Simulation summary

Li2MgSi2O6 (R-3)
functional: HSE06@PBE
computed E_g: 5.28 eV

Ga3AlSb4 (R3m), -1% [0001] uniaxial strain
functional: DFT-PBE
computed E_g: 0.00 eV

AuMnC2O6 (R-3)
functional: DFT-r2SCAN
computed E_g: 0.00 eV

YNbSi4 (I4/mmm)
functional: AM05
volume: 18.2 Å3/atom